First-principles data

According to r²SCAN+SOC, CoFe2V2 in Cmc2_1, no. 36 has a m_orb(Co) for M ∥ b of 0.056 μB and a local orbital moment on Co for spin quantisation along the a axis of 0.047 μB. According to r²SCAN+rVV10, BaSi2As2 in P4_2mc, no. 105 has a modulus of rigidity of 38.7 GPa, an elastic modulus (E) of 95.4 GPa, a Poisson's ratio of 0.23, a ρ_calc of 4.57 g/cm3, a bulk modulus (K) of 59.3 GPa and a universal anisotropy factor A_U of 0.15. At the DFT-r2SCAN level, FePdAu in Cmcm shows a reflectance at 450 nm of 55 %, a reflectance at 550 nm of 55 %, a reflectance at 633 nm of 57 % and a reflectance at 650 nm of 58 %. According to DFT-r2SCAN, SnPtZr6 in Pm-3, no. 200 has a Re(ε) at 633 nm of -21 and an optical dielectric constant (imaginary part, 633 nm) of 28. According to r²SCAN+rVV10, Tl2SeBr4Cl2 in I4/mmm, no. 139 has a m_h* (ab plane) of 1.2 mₑ and a hole effective mass along [001] of 3.7 mₑ. At the DFT-r2SCAN level, SrRh2Zn3 in Cmcm shows an energy width ΔE of the hyperbolic window of 0.00 eV and a mean ε2 over 800–2500 nm (interband only, no Drude term) of 35. According to DFT-r2SCAN, RhCoSc2 in Fm-3m, no. 225 has a lightness in the CIE L*a*b* color space of 76, a CIE a* of 5, a CIE b* of 7 and a CIELAB chroma C* of 8. At the DFT-r2SCAN level, Ga2ZnSc2 in P4/mbm, no. 127 shows a plasma frequency ω_p of 3.87 eV, a root mean square (RMS) electron velocity on the Fermi surface of 5.19 ×10⁵ m/s, a λ × ρ_0 of 18.1 ×10⁻¹⁶ Ω m², a lowest free-carrier plasma energy of 3.46 eV, a maximum plasma frequency of 4.05 eV and a product of resistivity and electron mean free path along the most favourable axis of 17.8 ×10⁻¹⁶ Ω m². According to r²SCAN+U, MnLi3O4 in Pmn2_1, no. 31 has a ratio of bulk modulus to shear modulus of 2.01, a P-wave velocity V_P of 6.46 km/s, a sound velocity v_T (shear mode) of 3.54 km/s, an average speed of sound of 3.94 km/s, a Debye temp. of 539 K and a κ_min of 1.6 W/(m·K). According to DFT-r2SCAN, the 193Ir Mössbauer spectrum of Ir3CrLa2As4 in P-4m2, no. 115 has a mean isomer shift δ with respect to metallic iridium of -0.22 mm/s. At the r²SCAN+rVV10 level, Zr2HfS6 in C2/m, no. 12 shows a ratio of bulk modulus to shear modulus of 1.45, a P-wave velocity V_P of 4.02 km/s, a sound velocity v_T (shear mode) of 2.41 km/s, an average speed of sound of 2.67 km/s, a Debye temp. of 280 K and a κ_min of 0.61 W/(m·K). At the DFT-r2SCAN level, Al3AgBa2Ge4 in P-4m2, no. 115 shows an imaginary dielectric function ε_2 (interband only) at 3 eV of 18 and an imaginary dielectric function ε_2 (interband only) at 5 eV of 6.6. At the r²SCAN+rVV10 level, C4H8CuN2O4 in P21/c shows a m_h* along b of 6.0 mₑ and an effective hole mass m_h parallel to [10−1] of 21 mₑ. According to r²SCAN+U, V4Sc2O9 in P2/c, no. 13 has a stiffness coefficient c44 of 71.3 GPa, a stiffness coefficient c55 of 93.7 GPa, a stiffness coefficient c66 of 80.6 GPa, a stiffness coefficient c15 of 1.2 GPa, a stiffness coefficient c25 of 1.7 GPa and a stiffness coefficient c35 of 4.2 GPa. At the DFT-r2SCAN level, GaRuMg2Ba in P4/mmm, no. 123 shows an electric field gradient V_zz at Ba of 0.63 ×10²¹ V/m², an EFG asymmetry parameter η at the Ba site of 0.00, a modulus of the barium nuclear quadrupole coupling e²Qq/h of 3.58 MHz, a highest Ba NQR frequency of 1.79 MHz, an electric field gradient V_zz at Mg of -3.45 ×10²¹ V/m² and an EFG asymmetry parameter η at the Mg site of 0.21. According to r²SCAN shifted to the HSE06 gap+SOC, Np2O5Cl4 in P-1, no. 2 has a refractive index n (λ → ∞) of 2.14, an electronic part of the relative permittivity (ε_el) of 4.57, a n(589 nm) of 2.70, a long-wavelength Δn of 0.320, a birefringence (λ = 589 nm) of 1.160 and an energy at which direct absorption first reaches 1 per micrometre of 1.97 eV.